transition-state theory on HSE06-D3(BJ)//r2SCAN+rVV10 run on α-cristobalite SiO2(101) with 4.9 single silanols per nm², reaction O-AlMe(OH)* + H2O → O-Al(OH)2* + CH4 (co-reactant's ligand exchange; following O-H* + AlMe3 → O-AlMe2* + CH4 and then O-AlMe2* + H2O → O-AlMe(OH)* + CH4; the grafted Al is bonded to one O and one OH of the surface), 1.63 nm² cell (remark: r2SCAN+rVV10 missed its lab check on barriers) finished: log10(kf/s⁻¹) at 400 °C starting from the adsorbed pre-reaction complex = 3.2